Calculated properties

PBEsol+DMFT predicts that Cd2WMoN4 (P-6m2) has a maximum dynamically screened moment of a d shell in the paramagnetic state of 0.000 μ_B, a maximum instantaneous local moment of a d shell of 1.668 μ_B and a quasiparticle mass renormalisation of 1.024. GGA-PBEsol predicts that BaMgCdGa2 (F222) has an enthalpy of formation of -0.38 eV per atom. r²SCAN predicts that PbSnZn2Te4 (C2/m) (on the lattice of CdSnZn2Te4) has a mean nearest-neighbour distance of 2.911 Å and an average distance from the Pb site to its 6 nearest neighbors of 3.140 Å. r²SCAN gives LuSbO4 (P21/c) (on the lattice of LuBiO4) a calculated electronic band gap of 2.53 eV. r²SCAN predicts that BaTa7O9 (P4/mmm) has a lattice constant a of 4.191 Å, a unit-cell parameter c of 12.40 Å, a volumetric mass density of 11.80 g cm⁻³ and a mean nearest-neighbour distance of 2.144 Å. r²SCAN gives PbBF5 (Pmn21) a volume per atom of 12.3 Å^3/atom. optPBE-vdW gives Cd3Mg3Se2Te4 (Cm) (remark: doubtful: it includes the strain energy of another functional's geometry) an enthalpy of formation of -0.75 eV per atom. GGA-PBEsol gives GdAgSe2 (I41md) (at 6 GPa) a net magnetic moment μ of 1.75 μB per atom. GGA-PBEsol gives Pb2SnZnTe4 (P4/mmm) (at 6 GPa) a D(E) averaged from about 0.2 eV below to about 0.2 eV above E_F of 0.221 states/eV per atom. DFT-LDA predicts that Al2Ga2N2PAs (Amm2) (Amm2 order with 67% unlike pairs) (remark: doubtful: it includes the strain energy of another functional's geometry) has a total energy with respect to the Cm-ordered phase of -3.034 meV per atom. SCAN+rVV10 gives ZrMo2O8 (P-3m1) (at 6 GPa) (remark: doubtful) a direction-averaged hole mass m_h (harmonic mean) of 4.173 m_e. HSE predicts that Zr3Co3Zn2Hg (Amm2) (Amm2 order with 50% unlike pairs) has a net magnetic moment μ of 0.37 μB per atom. GGA-PBEsol gives Co7Ni5 (Pmm2) a lattice constant a of 2.445 Å, a cell length b of 7.357 Å, a unit-cell parameter c of 6.938 Å, a volumetric mass density of 9.394 g cm⁻³ and a mean nearest-neighbour distance of 2.439 Å. r²SCAN predicts that Co4CuSe8 (F-43m) has a lattice constant a of 9.877 Å, a volumetric mass density of 6.418 g cm⁻³, a mean nearest-neighbour distance of 2.342 Å, a shortest Se–X distance (X in the first shell) of 2.335 Å and a distance from Se to its farthest first-shell neighbor of 2.390 Å. PBEsol+DMFT gives Hf2Ti2BiSb (I4mm) a maximum dynamically screened moment of a d shell in the paramagnetic state of 0.268 μ_B, a maximum instantaneous local moment of a d shell of 1.676 μ_B and a quasiparticle mass renormalisation of 1.239. HSE gives KMnVF6 (P312) (-3% biaxial strain in the (0001) plane, other dimensions held) a maximum site-projected spin moment of 4.640 μ_B, an elastic strain energy of 13.15 meV per atom and an average in-plane normal stress (+ tensile, − compressive) of -4.039 GPa. GGA-PBEsol predicts that Hf2N2O (I4/mmm) has an ε(0) of 12.6. GGA-PBEsol predicts that Fe4Co2PtNi3 (Amm2) (at 3 GPa) has a net magnetic moment μ of 1.55 μB per atom. GGA-PBEsol gives LaBiGeN2O2 (P3m1) (on the lattice of LaLuGeN2O2) a mean nearest-neighbour distance of 2.034 Å and an average distance from the Bi site to its 7 nearest neighbors of 2.410 Å. HSE gives Ca4BiS2Cl (I4/mmm) a calculated minimum vertical band gap of 1.975 eV, a Hill shear modulus of 29.34 GPa, a Young's modulus (Voigt–Reuss–Hill average) of 71.98 GPa, a second-order elastic constant C11 of 100.9 GPa, a second-order elastic constant C12 of 18.30 GPa and a second-order elastic constant C13 of 18.05 GPa. r²SCAN predicts that MAX-phase Nb2GaC (+1% uniaxial strain along [0001]) has a volume per atom of 14.5 Å^3/atom. OFR2 gives ZrTl2Ga (I4/mmm) a D(E) averaged from about 0.2 eV below to about 0.2 eV above E_F of 0.320 states/eV per atom and an average electron speed at the Fermi level of 7.220 10⁵ m/s. HISS predicts that PuF3 (P63/mmc) has a net magnetic moment μ of 1.25 μB per atom. r²SCAN predicts that CsGeTaS5 (P-1) (+3.6% biaxial strain in the (001) plane, other dimensions held) has a mean nearest-neighbour distance of 2.427 Å, a shortest Ta–X distance (X in the first shell) of 2.294 Å and a distance from Ta to its farthest first-shell neighbor of 2.685 Å. SevenNet-l3i5+D3(BJ) (machine-learned potential) gives BaAl2TiO6 (R-3) a volume per atom of 13.7 Å^3/atom. HSE gives LuFeGe2 (Cmcm) (-1.5% biaxial strain in the (001) plane) a volume per atom of 17.1 Å^3/atom. r²SCAN predicts that Nb5Mo3 (P4/mmm) has an enthalpy of formation of -0.12 eV per atom. OFR2 gives RhCuF6 (C2/m) (C2/m order with 100% unlike pairs) a calculated electronic band gap of 0.00 eV. mBEEF gives Ge8H24N6NiO4 (P-1) (remark: doubtful: it includes the strain energy of another functional's geometry) an enthalpy of formation of -0.08 eV per atom. r²SCAN gives VHfS4 (I-4) (spins alternating (001) planes) (remark: doubtful: the average over energy may be far from the value at the Fermi level itself, and can even change the other way) a D(E) averaged from about 0.4 eV below to about 0.4 eV above E_F of 0.278 states/eV per atom. GGA-PBEsol predicts that MnFe3PtCo (Pmm2) (remark: doubtful) has a wavenumber of the lowest-lying optical phonon at the Brillouin zone centre (negative if imaginary) of 86.83 cm-1. r²SCAN gives TaNbIr6 (P-6m2) (+4.5% biaxial strain in the (0001) plane) a volume per atom of 15.8 Å^3/atom.